Fe monomer at an A step (square microfacet) on Zn(0001) | r2SCAN+rVV10 (remark: the adatom is metastable, as it's lower once it enters or rearranges the surface; probably depends on the cell's size) | adatom energy at the step bottom relative to the terrace -0.901 eV
GaAl7N8 (Cm), Li on Al's site, an ordered alloy, on the 2a site with 4 N neighbours at a mean 1.90 Å, with the pure elements as reservoirs | HSE06 (remark: a lower state may be missing; not checked against measurements) | defect formation energy at mid-gap 4.05 eV | favored charge state for the Fermi level at the gap center -2 e | ΔEf(q = -1) with the Fermi energy at the VBM 7.54 eV | ΔEf(q = -2) with the Fermi energy at the VBM 9.28 eV